DFT results

[DFT-PBEsol] La2NiGa10 in I4/mmm, +1% biaxial strain in the (100) plane (remark: doubtful): energy difference ΔE with respect to the unstrained lattice = 0.979 meV per atom
[MACE-MPA-0 (machine-learned potential)] Cu6Sc2Ge in C2/m, uniaxial strain ε = +1.5% along [100]: energy difference ΔE with respect to the unstrained lattice = 1.116 meV per atom, tension-positive uniaxial stress = 1.509 GPa
[Stillinger-Weber (force field)] ordered Cd0.75Hg0.25S in Amm2, (010)-plane biaxial strain: -1.5%: energy difference ΔE with respect to the unstrained lattice = 5.949 meV per atom, mean biaxial stress (tension positive) = -2.409 GPa
[WC] antiperovskite SnCa3O, biaxially strained by +1.5% in the (110) plane, cell otherwise fixed: energy difference ΔE with respect to the unstrained lattice = 4.517 meV per atom, mean biaxial stress (tension positive) = 2.147 GPa
[DFT-PBEsol] Co7Mn in Fm-3m, (001)-plane biaxial strain: -1% (remark: doubtful): energy difference ΔE with respect to the unstrained lattice = 1.998 meV per atom
[GFN1-xTB (tight binding)] ST12 Ge, (100)-plane biaxial strain: +3%: energy difference ΔE with respect to the unstrained lattice = 14.05 meV per atom, mean biaxial stress (tension positive) = 3.160 GPa
[SevenNet-0+D3(BJ) (machine-learned potential)] ZnGeO3 ilmenite, shear strain of +2.25% between the [0001] and [1-100] directions: energy difference ΔE with respect to the unstrained lattice = 0.317 meV per atom, shear stress σs = 0.452 GPa
[DFT-r2SCAN] K2SI3Br3 in Fmm2, +2.4% biaxial strain in the (001) plane: energy difference ΔE with respect to the unstrained lattice = 1.879 meV per atom, mean biaxial stress (tension positive) = 0.337 GPa
[SevenNet-0 (machine-learned potential)] Ga4CoSc5 in P4/mmm, (001)-plane biaxial strain: -1%: energy difference ΔE with respect to the unstrained lattice = 0.424 meV per atom, mean biaxial stress (tension positive) = -0.343 GPa
[SevenNet-l3i5 (machine-learned potential)] Ni3Ru3Ge2Si2 in Cm, (010)-plane biaxial strain: +1%: energy difference ΔE with respect to the unstrained lattice = 0.990 meV per atom, mean biaxial stress (tension positive) = 1.085 GPa
[DFT-PBEsol] USbAsO6, sheet, +2% biaxial strain in its plane: energy difference ΔE with respect to the unstrained lattice = 3.941 meV per atom, mean in-plane stress (σxx + σyy)/2 (negative in compression) = 1.249 N/m
[DFT-HSE06] NbAs in I41md, uniaxial strain ε = -0.75% along [110]: energy difference ΔE with respect to the unstrained lattice = 1.133 meV per atom, tension-positive uniaxial stress = -2.833 GPa
[DFT-HSE06] CaSb in P63/mmc, (0001)-plane biaxial strain: +3% (remark: doubtful): energy difference ΔE with respect to the unstrained lattice = 15.46 meV per atom
[MEAM (force field)] Ni2Al3 in I4/mmm, -2.4% uniaxial strain along [100]: energy difference ΔE with respect to the unstrained lattice = 0.693 meV per atom, tension-positive uniaxial stress = -1.063 GPa
[DFT-PBEsol] Ga4InN2As3 in R3m, uniaxial strain ε = -1.2% along [11-20]: energy difference ΔE with respect to the unstrained lattice = 0.851 meV per atom, tension-positive uniaxial stress = -1.171 GPa
[PET-OMat-S (machine-learned potential)] D022 InPd3, shear strain of +3.6% between the [100] and [001] directions: energy difference ΔE with respect to the unstrained lattice = 4.927 meV per atom, shear stress σs = 2.658 GPa
[DFT-PBEsol] Ga6P2AsSb3 in P3m1, +2% biaxial strain in the (0001) plane: energy difference ΔE with respect to the unstrained lattice = 8.231 meV per atom, mean biaxial stress (tension positive) = 2.560 GPa
[GFN1-xTB (tight binding)] Sn4CGe3 in P3m1, shear strain of +3.6% between the [0001] and [1-100] directions: energy difference ΔE with respect to the unstrained lattice = -0.687 meV per atom, shear stress σs = 0.442 GPa
[rigid-ion Morse (force field)] ZrBa6O8 in Fm-3m, shear strain of +2.25% between the [110] and [001] directions: energy difference ΔE with respect to the unstrained lattice = 0.843 meV per atom, shear stress σs = 0.570 GPa
[DFT-PBEsol] Cd2CaP2 in P-3m1, (0001)-plane biaxial strain: +1%: energy difference ΔE with respect to the unstrained lattice = 1.704 meV per atom, mean biaxial stress (tension positive) = 1.421 GPa
[PET-OMat-S (machine-learned potential)] chalcopyrite CuGaTe2 in I-42d, +1.5% uniaxial strain along [100]: energy difference ΔE with respect to the unstrained lattice = 0.822 meV per atom, tension-positive uniaxial stress = 0.631 GPa
[r2SCAN+D3(BJ)] PF3 in Ama2, (100)-plane biaxial strain: +0.75%: energy difference ΔE with respect to the unstrained lattice = -0.332 meV per atom, mean biaxial stress (tension positive) = 0.163 GPa
[SevenNet-l3i5 (machine-learned potential)] AlSr2BaO4F in I4/mcm, (110)-plane biaxial strain: -2.4%: energy difference ΔE with respect to the unstrained lattice = 10.61 meV per atom, mean biaxial stress (tension positive) = -4.799 GPa
[DFT-r2SCAN] ordered In0.25Ga0.375Al0.375As in P3m1, (10-10)-plane biaxial strain: -1.6%: energy difference ΔE with respect to the unstrained lattice = 5.937 meV per atom, mean biaxial stress (tension positive) = -2.451 GPa